First-principles data

- gaseous TaH3, name: tantalum trihydride: CCSD(T)//ωB97X-D3(BJ) (remark: not checked against measurements) VIE 7.90 eV, IE_ad 7.76 eV, vertical EA 0.71 eV, electron affinity E(optimized neutral) − E(optimized anion) 0.87 eV, E(neutral) − E(anion) at the anion's equilibrium geometry 1.04 eV
- α-quartz SiO2, defect pair of sulfur incorporated on the oxygen sublattice and an oxygen-site vacancy, spin magnetic moments of 0 and 1 μB in charge states 0 and -1, respectively: HISS + one-dimensional multiphonon theory with HSE06 coupling (remark: the same atoms are lower as another defect; other routes probably dominate; such values missed their lab check badly, and real capture can be far faster) direct multiphonon-emission cross section for conduction-band electron capture at room temperature, q = 0 7.1e-20 cm²
- 8-cation-layer rutile (P42/mnm) GeO2(100) slab in vacuum, adsorbate-free: one-shot HSE06 on r2SCAN+rVV10 orbitals and geometries (remark: not checked against measurements; the k-mesh can miss a band edge) energy from the valence band maximum to the vacuum level (average of both surfaces) 9.61 eV, χ (mean of both faces) 5.72 eV, calculated E_gap (counting any surface states) 3.89 eV
- tetragonal PbTiO3, interstitial ruthenium atom, atoms exchanged with reservoirs of the pure elements: HSE06 (remark: a lower state may be missing; a hybrid suits this metal reservoir poorly; not checked against measurements) defect formation energy E^f for a mid-gap Fermi level 2.61 eV, favored charge state for the Fermi level at the gap center 1 e, E_f(q = +4, EF = E_VBM) -2.00 eV, E_f(q = +3, EF = E_VBM) -1.38 eV, E_f(q = +2, EF = E_VBM) -0.32 eV, E_f(q = +1, EF = E_VBM) 1.04 eV